otherwise H-covered Si(001)-2×1 with rebonded SB steps, reaction B(CH3)3(g) → B(CH3)2* + CH3* (dissociative adsorption) at two neighbouring rebonded atoms at a step's foot (bare Si and bare Si), 4.73 nm² cell / r2SCAN+rVV10 / TS distance between the B and Si atoms that become bonded 2.12 angstrom / TS distance between the C and Si atoms that become bonded 2.29 angstrom / transition-state interatomic distance of the B–C bond broken in the reaction 1.80 angstrom / lower bound on ν‡ (imaginary mode, absolute value) 449 cm⁻¹
clean Ge(001)-2×1, with its top layer of Si, reaction BH3(g) → BH2* + H* (dissociative adsorption) at the two atoms of one dimer (bare Si and bare Si), 2.56 nm² cell / r2SCAN+rVV10 (remark: the saddle covers only a later part of the step) / TS distance between the B and Si atoms that become bonded 1.97 angstrom / TS distance between the H and Si atoms that become bonded 1.52 angstrom / transition-state interatomic distance of the B–H bond broken in the reaction 1.94 angstrom / lower bound on ν‡ (imaginary mode, absolute value) 262 cm⁻¹